Simulation summary

alpha-Al2O3 (space group R-3c), Ca on Al's site next to interstitial H, charge -1, spin 1/2, about C1 symmetry, nucleus: Ca with 6 O at 2.07 to 2.29 Å, part of the defect, 2.71 Å from the atom with the most spin / PBEsol on HSE06 geometries (remark: this charge is never the stable one) / ⁴³Ca quadrupolar coupling constant CQ -3.99 MHz / Voronoi spin population of the atom -0.002 electrons
β-gallium oxide (space group C2/m), vacant oxygen site paired with calcium replacing gallium, charge +3, spin 1, on the Ga site with 4 O at a mean 1.84 Å and the O site with 3 Ga at a mean 1.91 Å, about C1 symmetry, nucleus: Ca with 5 O at 2.09 to 2.50 Å, part of the defect, 2.37 Å from the atom with the most spin / PBEsol on HSE06 geometries / ⁴³Ca quadrupolar coupling constant CQ 2.47 MHz / Voronoi spin population of the atom -0.007 electrons
monoclinic ZrO2 (space group P21/c), C on O's site next to Ca on Zr's site, charge -1, spin 1/2, on the O site with 3 Zr at a mean 2.09 Å, about C1 symmetry, nucleus: Ca with 6 O at 2.21 to 2.42 Å, part of the defect, 2.99 Å from the atom with the most spin / PBEsol on HSE06 geometries / ⁴³Ca quadrupolar coupling constant CQ -3.56 MHz / Voronoi spin population of the atom 0.001 electrons
wurtzite aluminum nitride (space group P63mc), gallium replacing aluminum paired with calcium replacing aluminum, charge +1, spin 1, about C1 symmetry, nucleus: Ca with 5 N at 2.16 to 2.86 Å, part of the defect, 2.22 Å from the atom with the most spin / DD-PBE0 on HSE06 geometries (remark: the sign means little, as η is near 1) / ⁴³Ca quadrupolar coupling constant CQ -3.85 MHz